[mBEEF] VMo2CrO6 (space group No. 146) (remark: doubtful): largest spin moment on one atom = 2.260 μB
[hybrid DFT (HSE06)] Ti5CrC2N4 (space group P1): density of states within about 0.4 eV of the Fermi level = 0.246 states/eV per atom, spin polarisation near the Fermi level = -9.75 %, largest spin moment on one atom = 2.485 μB